- alpha-tellurium(IV) oxide [P41212, tetragonal], cadmium substitutional on tellurium: DD-RSH-CAM (remark: this charge state isn't settled) Cd–O nearest-neighbour bond length for charge 0 2.14 Å, off-centre displacement of the Cd atom at charge 0 0.12 Å, Cd–O nearest-neighbour bond length for charge -2 2.15 Å, off-centre displacement of the Cd atom at charge -2 0.05 Å
- 4H-carborundum [P63mc, hexagonal], complex of antisite carbon on the silicon sublattice and a titanium substitutional on silicon, 4H polytype, charge -1, spin 1/2, on the quasi-cubic site of Si and the quasi-cubic site of Si, about C1 symmetry, nucleus: C with 3 Si at 1.84 to 1.85 Å and 1 Ti at 2.10 Å, 2.1 Å from the atom with the most spin: PBEsol on HSE06 geometries A_iso(¹³C) -6.07 MHz, dipolar part of the ¹³C hyperfine interaction, (A∥ − A_iso)/2 0.41 MHz, net unpaired spin inside the atomic Voronoi polyhedron 0.001 electrons
- amorphous phase of In-Ga-Zn-O with 2:3:1 cation stoichiometry, O atom (bonded to 3 In and 1 Ga at 1.98 to 2.47 Å), defect-free, quenched sample 3: LAK on r²SCAN geometries (remark: such values missed their lab check; a learned potential made the glass) ¹⁷O C_Q 2.76 MHz
- amorphous Ga-Zn oxide (Ga:Zn = 1:5), O atom (bonded to 4 Zn at 1.93 to 2.03 Å), defect-free, quenched sample 7: r²SCAN with semicore states (remark: such values missed their lab check; a learned potential made the glass) ¹⁷O C_Q -1.85 MHz
- Ga dangling bond (backed by two As and one O) with added SH near the interface of Al2O3 on cation-terminated In0.5Ga0.5As(001), 0.3 Å into the In0.5Ga0.5As from interface 2, the lower cation-terminated (001) face of In0.5Ga0.5As against Al2O3: HSE06 (remark: one site in one model; the site was built around H, so may be tight; a lower structure may be missing; the passivant also bonds to other atoms; not checked against measurements) passivation reaction energy (negative if exothermic) exchanging atoms with orthorhombic S8 and H2 molecules (Fermi level at mid-gap of In0.5Ga0.5As) -0.63 eV, passivation energy using H2S, liberating 1/2 H2, negative when exothermic, with EF at gap centre of In0.5Ga0.5As -0.20 eV
- short-circuited Ru(0001)/HfO2(111)/Ru(0001) capacitor with a polar Pca2_1 film, 6 cation planes thick, hcp Ru strained to fit the film, abrupt single-domain model, polarization counted from cubic fluorite, with 1/2 F added for each outermost cation at its top interface, polarized away from the top interface, at the interface that the polarization points toward: r²SCAN+rVV10 (remark: not checked against measurements) areal density of O(film)–Ru(electrode) contacts 6.7 per nm², smallest interatomic separation between film-side O and electrode-side Ru 2.05 Å, mean contact distance between the film's oxygen and the electrode's ruthenium atoms 2.09 Å, areal density of Hf(film)–Ru(electrode) contacts 31.2 per nm², smallest interatomic separation between film-side Hf and electrode-side Ru 2.98 Å, mean contact distance between the film's hafnium and the electrode's ruthenium atoms 3.36 Å
- gaseous SiEt(OMe)2, name: ethyldimethoxosilicon: binary-encounter-Bethe (BEB) theory on G0W0 levels//ωB97X-D3(BJ) (remark: this method missed its lab check) maximum total electron-impact ionization cross section 18.9 Å²
- Pd2Si [P-62m], Fe2P-type structure, in shear on (0001) along [-12-10], other stresses relaxed: r²SCAN strain normal to the shear plane at 1.4% shear strain 0.0 %, strain normal to the shear plane at 3.5% shear strain 0.4 %, strain normal to the shear plane at 7% shear strain 1.5 %, strain normal to the shear plane at 10.5% shear strain 3.0 %, strain normal to the shear plane at 12.2% shear strain 3.8 %, strain normal to the shear plane at 14% shear strain 4.7 %
- ordered Hf0.5Zr0.5O2 [Pc, monoclinic], complex of a fluorine substitutional on oxygen and a tantalum substitutional on hafnium, polar orthorhombic phase, Hf and Zr in alternate (001) planes, charge -1, spin 1/2, on the O site with 2 Hf and 2 Zr at a mean 2.19 Å, about C1 symmetry, nucleus: Zr with 7 O at 2.04 to 2.31 Å, 3.17 Å from the atom with the most spin: HSE06 (remark: hardly checked against measurements for such a metal; this charge is never the stable one; the isotropic part is numerically unsure by about 3 MHz; the isotropic part lacks core polarization) smallest-magnitude principal value of the ⁹¹Zr hyperfine tensor 7.62 MHz, A(⁹¹Zr) principal value (middle in magnitude) 19.8 MHz, zirconium-91 principal hyperfine coupling (largest in magnitude) 21.8 MHz
- amorphous GaZnO_x (Ga/Zn = 1/2), Zn atom (bonded to 3 O; to 4 O without the defect; 3.26 Å from the defect) at an O vacancy (charge +2; the missing O was bonded to 3 Zn; nearest metals Zn at 1.8 Å, Zn at 1.9 Å, Ga at 3.0 Å, Ga at 3.1 Å and Ga at 3.2 Å): r²SCAN (remark: not checked against measurements; a learned potential made the glass; includes a lasting rearrangement of the glass; without the cell's charged background, about 0.2 eV higher per unit of positive charge; with the core hole its sign may differ) initial-state contribution to the Zn 1s binding energy shift from the average over Zn atoms in the defect-free film 0.49 eV, initial-state contribution to the Zn 1s binding energy shift, referenced to the same atom with no defect present 0.80 eV
- W2C [P-31m], dissolved Au, rich limits set by the pure elements or spontaneous vacancies, ignoring other compounds: optB86b-vdW on r²SCAN geometries (remark: not checked against measurements) equilibrium activation energy for diffusion by the interstitial mechanism, relative to its most stable site (W-rich limit) 4.61 eV, equilibrium activation energy for diffusion by the interstitial mechanism, relative to its most stable site (C-rich limit) 4.68 eV
- Bi3SbTe6 [R-3m, rhombohedral], iodine substitutional on tellurium, an ordered alloy, on the 3a site with 6 Bi neighbours at a mean 3.26 Å, with the pure elements as reservoirs: r²SCAN+rVV10 with HSE06 band edges (remark: not checked against measurements) defect formation enthalpy with the Fermi energy at midgap -0.09 eV, lowest-formation-energy charge state at midgap 1 e